Cd2HgO3 [R-3m] was studied in r2SCAN meta-GGA, where its formation enthalpy equals -0.98 eV/atom.

Within WC, AsInSr [P3m1] is found to have a formation enthalpy of -0.76 eV/atom.

Ba2LaO6V [Fm-3m] was studied in HSE06 hybrid DFT, where its formation enthalpy equals -2.95 eV/atom.

CMoNZr [P-6] was studied in optB88-vdW (remark: doubtful: it includes the strain energy of another functional's geometry), where its formation enthalpy equals -0.64 eV/atom.

Within optPBE-vdW, IrRh3 [I4/mmm] is found to have a formation enthalpy of -0.02 eV/atom.

Within r2SCAN meta-GGA, CuPS [Pmn21] is found to have a formation enthalpy of -0.14 eV/atom.

AlAsBSb [Pmm2] was studied in DFT (PBEsol), where its formation enthalpy equals 0.19 eV/atom.

Within DFT-LDA, Pt6SiGe [I-42m] (remark: doubtful: it includes the strain energy of another functional's geometry) is found to have a formation enthalpy of -0.42 eV/atom.